Computed values

Ge₂Ni₇PdSi₆ in Pm, neutral vacancy on the nickel sublattice (VNi) (next to 4 Ni and 6 Si), relative to the pure elements, supercell of 32 atoms / HSE06 (remark: doubtful: it includes the strain energy of another functional's geometry) / energy of formation: 2.47 eV
AlC₂Zr₃ MAX phase, tin at the aluminum position (SnAl), 1-in-6 replacement / GAM / ΔE_sub: -1.12 eV